First-principles data

Formula & Space group & Case & Functional & Result \\
\hline
PtSe$_{2}$Br$_{2}$ & C2/m & isolated sheet, 2-layer & r2SCAN+D3(BJ) & cleaving energy 0.3 J m⁻² \\
MgZrPdZn & F$\bar{4}$3m & - & DFT-HSE06 & N(E) within ~0.4 eV of E$_{F}$ 0.411 states/eV per atom \\